Calculated properties

compound & case & functional & result \\
\hline
NaCl-type Al0.67Sc0.33N with Si on 18.8% of cation sites, compensated by 6.25% cation-site vacancies & stress-free, one quasi-random Al20Sc16Si9N48 cell & r2SCAN+rVV10 & mean Bader net atomic charge on aluminum 2.52 e; mean Bader net atomic charge on scandium 1.90 e; mean Bader net atomic charge on silicon 3.09 e; mean Bader net atomic charge on nitrogen -2.26 e \\
Hf0.5Zr0.5O2:Al,F (P21/c monoclinic) with 12.5% cation-site Al and 6.25% anion-site F & stress-free, one quasi-random Hf14Zr14Al4O60F4 cell & r2SCAN+rVV10 & mean Bader net atomic charge on aluminum 2.60 e; mean Bader net atomic charge on hafnium 2.73 e; mean Bader net atomic charge on zirconium 2.68 e; mean Bader net atomic charge on oxygen -1.38 e; mean Bader net atomic charge on fluorine -0.85 e \\